With BEEF-vdW, we obtain for the point defect V$_{Mn}^{0}$ in MnFe$_{4}$Co$_{2}$Ni (I4/mmm) (32-site supercell) a D(E) averaged from about 0.4 eV below to about 0.4 eV above E$_{F}$ of 0.966 states/eV per atom, a DOS spin polarization near E$_{F}$ of -47.91 %, a total magnetic moment per cell of 68.93 μ_B and a maximum site-projected spin moment of 2.822 μ_B.
With PBEsol, we obtain for TiIr$_{7}$ (Fm-3m) a D(E) averaged from about 0.4 eV below to about 0.4 eV above E$_{F}$ of 0.755 states/eV per atom.
With TASK, we obtain for a neutral N-on-C antisite (next to 6 Mo) in CrMo3C2N2 (P3m1) (32-atom cell) a D(E) averaged from about 0.4 eV below to about 0.4 eV above E$_{F}$ of 0.364 states/eV per atom.
Calculations on Ni$_{5}$Cu$_{7}$ (P3m1) with r²SCAN+rVV10 yield a D(E) averaged from about 0.4 eV below to about 0.4 eV above E$_{F}$ of 0.711 states/eV per atom, a DOS spin polarization near E$_{F}$ of -51.58 % and a maximum site-projected spin moment of 0.737 μ_B.
Calculations on the point defect Pd$_{Hf}^{0}$ in HfPdNiAl (P-3m1) (32-site supercell) with PBEsol yield a D(E) averaged from about 0.4 eV below to about 0.4 eV above E$_{F}$ of 0.553 states/eV per atom.
Calculations on RuRh$_{2}$ (P-3m1) with WC yield a D(E) averaged from about 0.4 eV below to about 0.4 eV above E$_{F}$ of 1.138 states/eV per atom.
Calculations on the point defect Au$_{Cu}$ (next to 3 In and 6 Y) in YCuIn (P31m) (sublattice concentration 1/9) with r²SCAN+rVV10 yield a D(E) averaged from about 0.4 eV below to about 0.4 eV above E$_{F}$ of 0.408 states/eV per atom.
With rVV10, we obtain for Te-site Bi (Bi_Te) in Pt3TeSSe4 (P3m1) (site fraction 1/4) a D(E) averaged from about 0.4 eV below to about 0.4 eV above E$_{F}$ of 0.309 states/eV per atom.
Calculations on Mo2C (Pnnm) with HSE06 (remark: doubtful: the average over energy may be far from the value at the Fermi level itself, and can even change the other way) yield a D(E) averaged from about 0.4 eV below to about 0.4 eV above E$_{F}$ of 0.476 states/eV per atom.
With r²SCAN, we obtain for the point defect Ta$_{Si}^{0}$ in Ta$_{2}$SiGe (Pmm2) (32-site supercell) a D(E) averaged from about 0.4 eV below to about 0.4 eV above E$_{F}$ of 0.397 states/eV per atom.
Calculations on the point defect Sb$_{Te}^{0}$ in Sb$_{3}$Te$_{2}$ (R-3m) (65-site supercell) with r²SCAN yield a D(E) averaged from about 0.4 eV below to about 0.4 eV above E$_{F}$ of 0.493 states/eV per atom.
Calculations on Ga substituting for B (7-fold site) in NiB4 (R-3m) (1 in 52) with AM05 yield a D(E) averaged from about 0.4 eV below to about 0.4 eV above E$_{F}$ of 0.177 states/eV per atom.
Calculations on the point defect Ni$_{Al}^{0}$ in NiAgAl$_{2}$ (P4/mmm) (32-site supercell) with HISS yield a D(E) averaged from about 0.4 eV below to about 0.4 eV above E$_{F}$ of 0.232 states/eV per atom.
Calculations on HfZr3N4 (P-6m2) with r²SCAN yield a D(E) averaged from about 0.4 eV below to about 0.4 eV above E$_{F}$ of 0.254 states/eV per atom.
Calculations on the point defect V$_{Rh}^{0}$ in CaRh$_{2}$O$_{6}$ (P-31m) (27-site supercell) with r²SCAN (remark: doubtful) yield a D(E) averaged from about 0.4 eV below to about 0.4 eV above E$_{F}$ of 0.258 states/eV per atom, a DOS spin polarization near E$_{F}$ of 57.39 %, a total magnetic moment per cell of 3 μ_B and a maximum site-projected spin moment of 1.128 μ_B.
Calculations on Fe$_{3}$CoPdNi (Pm) with r²SCAN yield a D(E) averaged from about 0.4 eV below to about 0.4 eV above E$_{F}$ of 0.758 states/eV per atom, a DOS spin polarization near E$_{F}$ of -66.64 % and a maximum site-projected spin moment of 3.021 μ_B.
With r²SCAN+rVV10, we obtain for the point defect Si$_{Ga}$ (4-fold site) in SrFeGa$_{4}$ (Pmma) (sublattice concentration 1/16) a D(E) averaged from about 0.4 eV below to about 0.4 eV above E$_{F}$ of 0.393 states/eV per atom, a DOS spin polarization near E$_{F}$ of -33.95 % and a maximum site-projected spin moment of 2.002 μ_B.
With LDA, we obtain for Pt$_{7}$AlGe$_{2}$ (I4/mmm) a D(E) averaged from about 0.4 eV below to about 0.4 eV above E$_{F}$ of 0.426 states/eV per atom.
Calculations on the point defect Br$_{Te}$ (next to 3 Hf) in a sheet of Hf$_{2}$TiSe$_{2}$Te$_{4}$ (sublattice concentration 1/12) with r²SCAN (remark: doubtful) yield a D(E) averaged from about 0.4 eV below to about 0.4 eV above E$_{F}$ of 0.333 states/eV per atom.
With HSE06, we obtain for the point defect C$_{i}^{0}$ in FeRh$_{2}$S$_{4}$ (I4$_{1}$/amd) (28-site supercell) a D(E) averaged from about 0.4 eV below to about 0.4 eV above E$_{F}$ of 0.369 states/eV per atom.
With HSE06, we obtain for the point defect V$_{Cu}^{0}$ (site 1 of 4) in MgY$_{3}$Cu$_{8}$ (Cm) (36-site supercell) a D(E) averaged from about 0.4 eV below to about 0.4 eV above E$_{F}$ of 0.485 states/eV per atom.
With optB88-vdW, we obtain for IrCuAl$_{2}$ (Fm-3m) a D(E) averaged from about 0.4 eV below to about 0.4 eV above E$_{F}$ of 0.373 states/eV per atom.
Calculations on Ca$_{5}$Ag$_{3}$ (Fmmm) with PBEsol yield a D(E) averaged from about 0.4 eV below to about 0.4 eV above E$_{F}$ of 0.683 states/eV per atom.
Calculations on the point defect V$_{C}^{0}$ (site 2 of 3) in Hf$_{3}$Ta$_{2}$C$_{5}$ (C2/m) (30-site supercell) with MS1 yield a D(E) averaged from about 0.4 eV below to about 0.4 eV above E$_{F}$ of 0.235 states/eV per atom.